As measured, Al (Fm-3m) has a mean surface energy of 0.98 J/m² (crystal-vapor). According to CHGNet 0.3.0 (machine-learned potential), the (0001) surface of dhcp Al (P63/mmc) (6.9 Å film) has a specific surface energy of 0.4 J m⁻². According to GGA-PBEsol, hcp palladium (remark: doubtful) has a Fermi velocity averaged over the Fermi surface of 2.483 10⁵ m/s. According to PBE+D3(BJ), trigonal In2SeS (P-3m1, no. 164) has a calculated minimum vertical band gap of 0.551 eV. At the PBE+D3(BJ) level, a substitutional tellurium impurity at the iodine site in rhombohedral NiBrI (R3m, no. 160) (site fraction 1/8) (remark: doubtful: the moment doesn't fit the electron count, so bands are partly filled on this k-mesh) shows a total spin magnetic moment of the cell of 0.791 μB and a largest atomic spin magnetic moment of 1.237 μB. According to PW91, the cubic AuBi2 (111) surface (Fm-3m, no. 225) (film thickness 16.4 Å) (remark: doubtful: it includes the strain energy of another functional's geometry) has a specific surface energy of 0.4 J m⁻². At the rev-vdW-DF2 level, rhombohedral ZnBi2Te4 (R-3m, no. 166) shows a volume per atom of 31 Å³ per atom. At the GGA-PBEsol level, the tetragonal Nb5Te4 (001) surface (I4/m, no. 87) (film thickness 5.4 Å) shows a work function φ of 4.1 eV. According to PBE+D3(BJ), a nanosheet of monoclinic MoReS4 (C2/m, no. 12) (2-layer) has an electronic DOS in a window of about ±0.2 eV centered on the Fermi energy of 0.456 states/eV per atom. According to GGA-PBE, GaAlSb2 (P3m1) has a lattice parameter a of 4.388 Å, a lattice parameter c of 7.224 Å, a volumetric mass density of 4.690 g/cc, a nearest-neighbor distance averaged over all atoms of 2.691 Å and a minimum interatomic distance of 2.690 Å. According to rev-vdW-DF2, the tetragonal K3PtO2 (100) surface (P42/mnm, no. 136) (film thickness 6.3 Å) has an electronic DOS in a window of about ±0.2 eV centered on the Fermi energy of 1.487 states/eV per atom. According to rev-vdW-DF2, the trigonal AlBNP (11-20) surface (P3m1, no. 156) (film thickness 7.9 Å) (remark: doubtful: it includes the strain energy of another functional's geometry) has a specific surface energy of 1.5 J m⁻². At the DFT-LDA level, a nanosheet of monoclinic Hf2S3Se (Cm, no. 8) (3-layer) shows a calculated Eg of 0.7 eV. According to PBE+D2, a substitutional nitrogen impurity at the sulfur site in trigonal Nb2SSe3 (P3m1, no. 156) (site fraction 1/4) (remark: doubtful: it includes the strain energy of another functional's geometry) has a substitution energy E_sub of 1.3 eV. At the PET-OMat-S (machine-learned potential) level, orthorhombic NbW2 (Fmmm, no. 69) shows a formation enthalpy of 0.0 eV/atom. According to PET-MAD-S 1.6+D3(BJ) (machine-learned potential), GaAl4P4As (R3m) (remark: without LO-TO splitting) has a highest-frequency Γ mode without LO–TO splitting of 484 cm-1. According to MACE-MPA-0 (machine-learned potential), trigonal Co2AlSi2 (P-3m1, no. 164) has a volume per atom of 12 Å³ per atom.